Simulation summary

Task: estimate the r²SCAN result for intermetallic CaLaRhAu (Amm2).
Answer: formation energy from the elements -0.8 eV atom⁻¹